Calculated properties

With HSE06-D3(BJ)//r2SCAN+rVV10, we obtain for the reaction GeH3CH3(g) → GeH2CH3* + H* (dissociative adsorption) at the two atoms of one dimer (bare Si and bare Si) on otherwise chlorine-covered silicon (001)-(2×1) surface (periodic surface cell, 2.36 nm²) (remark: not checked against measurements) an adsorption energy before reaction (negative if bound) of -0.96 eV and an energy change on going from the separated reactants to the product of -2.76 eV.
Calculations on the band of the antisymmetric N-H stretch of hydrogen-bonded NH2 bonded to Si (the higher in wavenumber of 2 such; one mode per cell) at the reacting site after the step N-MoF5* + NH3 → N-MoF4(NH2)* + HF (earlier: MoF6 binds at N-H and loses F as HF; one surface proton had also moved) on β-Si₃N₄(0001) surface terminated with 6.0 NH₂ and 6.0 NH per nm² (supercell cross-section 1.5 nm²) with r2SCAN+rVV10 (remark: not checked against measurements; the product may have lower forms) yield an IR intensity per cell with the field normal to the surface of 4.0 km/mol.
Calculations on the gas-phase reaction SnF4(C2H4) → SnF4 + C2H4 with PBE0-D3(BJ) (remark: a ligand is only loosely held) yield a shortest Sn-C distance to the leaving ligand in the reactant of 2.848 Å, a longest Sn-C bond length to the leaving ligand in the reactant of 2.852 Å, a summed Wiberg-Mayer bond order to the departing ligand of 0.23, a QTAIM charge of the leaving ligand in the reactant of 0.14 e and an electronic dissociation energy to frozen fragments of 64 kJ/mol.
Calculations on Sc(CH₃CH(CH₂)CH₃)Br₂(ads) on Al₃Sc(111) (Al/Sc termination) with rev-vdW-DF2 (remark: this method missed its lab check) yield a formation energy ΔEf with respect to solid scandium and gaseous HBr, CH₄ and H₂ of -3.19 eV.
With r2SCAN, we obtain for cubic cobalt disilicide (Fm3̄m, #225) (fluorite phase, relaxed tensile test along [111], constant confining pressure of 8 GPa, σ and ε referenced to the hydrostatically compressed crystal) a transverse strain along [11̄0] at 1% tensile strain of -0.3 %, a transverse strain along [11̄0] at 2.5% tensile strain of -0.7 %, a transverse strain along [11̄0] at 5% tensile strain of -1.5 %, a transverse strain along [11̄0] at 7.5% tensile strain of -2.3 %, a transverse strain along [11̄0] at 8.8% tensile strain of -2.7 % and a transverse strain along [11̄0] at 9.4% tensile strain of -2.9 %.
With rev-vdW-DF2, we obtain for the reaction COH* → OH* + C* on Al-terminated θ-CuAl2(001) a C-O separation at the saddle point for the dissociating bond of 1.88 Å, a magnitude of the TS imaginary frequency with the slab atoms held fixed of 259 cm⁻¹, a net Bader charge on the adsorbate in the activated complex of -2.39 e and a zero-point energy correction to the forward activation energy of -0.04 eV.
With r2SCAN, we obtain for P at the coincidence interface of Rh(111) with Ta-terminated WC-type TaN(0001) (substituting on the most compressed Rh site, one solute atom per 1.00 nm², matched at 16:13 surface cells, rotated by 13.9°, TaN strained by 1.5% and 1.5%) (remark: not checked against measurements; an idealized interface, with no sites tried inside the TaN) a segregation energy from substitutional solution in bulk rhodium (negative when the solute is bound) of -0.22 eV.
Calculations on Cu at the (11-23)[1-100] symmetric tilt grain boundary in hcp Ru (one solute atom per 0.83 nm²) with RPBE (remark: only its sign in r2SCAN was checked against measurements) yield a Rice-Wang change in work of separation per solute atom, solute at its most stable site on either fracture surface (negative if embrittling) of -0.80 eV.
Calculations on the reaction O-H* + SiH4 → O-SiH3* + H2 (first ligand exchange) on amorphous SiO₂ with 4.1 OH/nm² (periodic surface cell, 1.45 nm²) with r2SCAN+rVV10 (remark: one patch of a glass that a learned potential made) yield a ZPE correction to the activation barrier, relative to the adsorbed state of -0.13 eV, a ZPE(TS) − ZPE(separated reactants) of -0.08 eV, a change in the pre-reaction adsorption energy on including ZPE of 0.04 eV and a ΔZPE of reaction (separated reactants → separated products) of -0.16 eV.
Calculations on an F atom (bonded to Mo; 2.1 Å above the adsorbate-free surface's top heavy atom) of intact adsorbed MoF6 on clean (100) facet of the cubic polymorph of TaN (distorted structure) (surface coverage 0.65 nm⁻²) with r2SCAN ΔSCF on r2SCAN+rVV10 geometries (remark: not checked against measurements; the thin slab distorts; the surface is metastable, as it has a lower form; the slab is probably too thin, so it may be 0.4 eV off; at best metastable, as a reacted form is lower) yield a F 1s binding energy shift relative to F bonded to Mo in gas-phase MoF₆ (work function of the adsorbate-free surface added) of -6.47 eV, a F 1s XPS shift due to initial-state effects, relative to Mo-bound F in MoF₆ vapor, after adding the work function of the surface without adsorbate of -4.04 eV and an electronic relaxation part of the work-function-corrected fluorine 1s XPS shift vs. F attached to Mo in MoF₆ vapour (Φ of the adsorbate-free surface added) of -2.43 eV.
With r2SCAN+rVV10//rev-vdW-DF2, we obtain for SiCl(CH₃)₃ on Ir(111) (remark: the same calculation in rev-vdW-DF2 missed its lab check) an adsorbate binding energy (negative = attractive) of -0.82 eV and a formation energy with CH₄(g), SiH₄(g), HCl(g) and H₂(g) as reference species of -1.17 eV.
With PBEsol, we obtain for monoclinic osmium disilicide (C2/m, #12) (r2SCAN-relaxed structure, b < c < a) (remark: it has a gap, or nearly one, in some functional, so may be no metal) a ρλ product (constant mean free path, from the direction-averaged conductivity) of 68.1 ×10⁻¹⁶ Ω m².
Calculations on In in place of one Si atom 4.4 Å below the Co/Si-terminated CoSi(100) surface with r2SCAN+rVV10 on rescaled rev-vdW-DF2 geometries (remark: the same calculation in rev-vdW-DF2 missed its lab check on pure metals; the slab may have a lower magnetic state; the clean slab may be magnetic) yield a ΔE_sub (In from InH₃(g) − 3/2 H₂(g), Si to Si(s)) of 0.76 eV.
With rev-vdW-DF2, we obtain for CHC on the Si-terminated (111) surface of C54-phase TiSi₂ a closest C(ads)–Si(surf) contact of 1.94 Å, a closest C(ads)–Ti(surf) contact of 2.22 Å, an intra-adsorbate C–C bond length of 1.48 Å and a r(C–H) within the adsorbate of 1.10 Å.
With r2SCAN+rVV10, we obtain for a surface Hf atom (bonded to 6 O, and to O of the adsorbate; 2.0 Å below the adsorbate-free surface's top heavy atom) beside intact adsorbed acetone on hydroxylated monoclinic HfO2(-111), with 2.3 terminal OH and 2.3 bridging OH per nm² (coverage 0.76 per nm²) (remark: a bond of the surface opens) a shortest Hf-O bond distance of 2.07 Å, a Hf-O bond length (max) of 2.30 Å and a r(Hf_surf–O_ads) of 2.04 Å.
Calculations on the initial uptake of tricarbonyl(trimethylenemethane)ruthenium after the inhibitor acetylacetone (enol) (100 Pa; a layer with a one-molecule gap in each cell wherever it stays) on clean Ru(0001) surface versus an a-HfO₂ surface with 6.7 OH groups per nm² (precursor partial pressure 10 Pa) with transition-state theory on r2SCAN+rVV10 (no better than guessing on published processes) (remark: this method missed its lab check on sticking probabilities; first steps on ideal surfaces, not a film's selectivity; one patch of a glass that a learned potential made; the limits are for a further step that takes 1 s or no time; this approach missed its lab check on selectivity; uptake on HfO2 may be too high; uptake on Ru(0001) is rough) yield a lower limit of log10 of the uptake-rate ratio Ru(0001)/HfO₂ at 150 °C of 21.5, a lower limit of log10 of the uptake-rate ratio Ru(0001)/HfO₂ at 250 °C of 18.5, a lower limit of log10 of the uptake-rate ratio Ru(0001)/HfO₂ at 350 °C of 16.3, an upper estimate of log10 of the uptake rate on Ru(0001) relative to HfO₂ at 150 °C of 25.0, an upper estimate of log10 of the uptake rate on Ru(0001) relative to HfO₂ at 250 °C of 21.0 and an upper estimate of log10 of the uptake rate on Ru(0001) relative to HfO₂ at 350 °C of 18.3.